Simulation summary

Crystal, Space group, Method, Electron effective mass m* [m0]
K6H4ClF, C2/m, r2SCAN meta-GGA, 0.55